Simulation summary

Calculations on a zirconium-on-calcium substitution (Zr_Ca) in Ca2RuZn3 (R-3m, No. 166) (site fraction 1/8) with r²SCAN yield a density of states within about 0.4 eV of the Fermi level of 0.510 states/eV per atom. Calculations on Co2AgAl4 (R3m, No. 160) with r²SCAN yield a density of states within about 0.4 eV of the Fermi level of 0.452 states/eV per atom, a spin polarisation near the Fermi level of -29.99 % and a largest spin moment on one atom of 1.557 μB. Calculations on HfTa4VC4 (R-3m, No. 166) with PBEsol yield a density of states within about 0.4 eV of the Fermi level of 0.333 states/eV per atom. Calculations on a neutral boron interstitial (B_i) in Y6Ge2As3Se (P-1, No. 2) (36-site supercell) with r²SCAN+SOC yield a density of states within about 0.4 eV of the Fermi level of 0.227 states/eV per atom. With HSE03, we obtain for a niobium-on-tantalum substitution (Nb_Ta) in TaMnGe (P-62m, No. 189) (site fraction 1/9) a density of states within about 0.4 eV of the Fermi level of 0.394 states/eV per atom, a spin polarisation near the Fermi level of 28.06 %, a net spin moment of the cell of 28.44 μB and a largest spin moment on one atom of 3.563 μB. Calculations on a cadmium-on-magnesium substitution (Cd_Mg) in Mg3Co4Si4 (I-43m, No. 217) (site fraction 1/12) with r²SCAN+SOC yield a density of states within about 0.4 eV of the Fermi level of 0.403 states/eV per atom. With PBEsol, we obtain for a neutral Sn vacancy (site 2 of 2) in CrPd12Sn3 (P4/mmm) (32-atom cell) a density of states within about 0.4 eV of the Fermi level of 0.783 states/eV per atom, a spin polarisation near the Fermi level of 25.47 %, a net spin moment of the cell of 5.082 μB and a largest spin moment on one atom of 2.838 μB. Calculations on a chlorine-on-selenium substitution (Cl_Se) (next to 1 Mo and 2 V) in MoVSe4 (Pmma, No. 51) (site fraction 1/16) with LDA yield a density of states within about 0.4 eV of the Fermi level of 0.527 states/eV per atom, a net spin moment of the cell of 0.006 μB and a largest spin moment on one atom of 0.002 μB. With PBEsol, we obtain for a neutral germanium-on-indium antisite defect (Ge_In) (site 2 of 2) in In2SnGeTe4 (P2/m, No. 10) (32-site supercell) a density of states within about 0.4 eV of the Fermi level of 0.381 states/eV per atom. With r²SCAN+SOC, we obtain for a lead-on-germanium substitution (Pb_Ge) in SrMgIrGe2 (I-4m2, No. 119) (site fraction 1/10) a density of states within about 0.4 eV of the Fermi level of 0.523 states/eV per atom. Calculations on a neutral cobalt-on-niobium antisite defect (Co_Nb) in NbMoCo4 (R-3m, No. 166) (36-site supercell) with r²SCAN yield a density of states within about 0.4 eV of the Fermi level of 1.067 states/eV per atom, a spin polarisation near the Fermi level of -25.61 %, a net spin moment of the cell of 48 μB and a largest spin moment on one atom of 1.912 μB. Calculations on PtNi3 (P63/mmc) with HSE12s (remark: doubtful: the cells may be in different spin or electronic states, so their differences needn't come from the stated change) yield a density of states within about 0.4 eV of the Fermi level of 0.322 states/eV per atom, a spin polarisation near the Fermi level of -48.95 % and a largest spin moment on one atom of 1.296 μB.